DFT results

We ran HSE06 hybrid DFT on Sb2OF4 in Imm2 and found that its computed direct band gap is 5.62 eV. When Hg2CdCl4 in C2/m is calculated with HSE06+D3, the computed electronic band gap is 3.8 eV. When TiO(SO4) in Cmc21 is calculated with r2SCAN+D4, the lowest optical phonon frequency at Γ is 88 cm⁻¹ and the highest Γ-point phonon frequency without LO–TO splitting is 1215 cm⁻¹. We ran r2SCAN meta-GGA on CaPd3Tl2 in P6mm and found that its magnetic moment per atom is 0.0 μB per atom. When Ta3Re3Si2B in P-62m is calculated with r2SCAN meta-GGA, the average volume per atom is 14 A^3/atom. When NaY3SiS7 in P63 is calculated with an independent-particle absorption spectrum (r2SCAN, shifted to HSE06's gap), the optical anisotropy Δn (589 nm) is 0.022, the RI at 589 nm is 2.59 and the computed blueshift of the optical absorption onset from the electronic band gap is 0.44 eV. When BaCd3Te4 in P3121 is calculated with r2SCAN+rVV10, the computed direct band gap is 1.31 eV. We ran r2SCAN meta-GGA on KGdS4 in P4/nbm and found that its crystal density is 3.81 g/cc, its energy relative to the most stable decomposition products is 14 meV per atom and its atomisation energy per atom is 4.20 eV per atom.